NaMoO3 (R-3c) by PET-MAD-S 1.6 (machine-learned potential) → volume per atom 11 A^3/atom